Computed values

* AuCa2Ga3 (Cm): MACE-MPA-0 (machine-learned potential) min. optical phonon freq. at Γ (imag. as negative) 54.78 cm⁻¹
* Cd5S4Te (R3m): Stillinger-Weber (force field) min. optical phonon freq. at Γ (imag. as negative) 43.06 cm⁻¹
* TlSe-type In0.5Ga0.5Te: PET-MAD-S 1.6 (machine-learned potential) min. optical phonon freq. at Γ (imag. as negative) -31.50 cm⁻¹
* SrAl4O7 (C2/c), -1% uniaxial strain along [010]: DFT-PBEsol min. optical phonon freq. at Γ (imag. as negative) 95.56 cm⁻¹, orientationally averaged electronic relative permittivity εr,∞ 2.844, zero-frequency electronic refractive index (directional average) 1.686 [measured: unstrained SrAl4O7 (C2/c): refractive index 1.623 (at 589 nm, middle principal value)]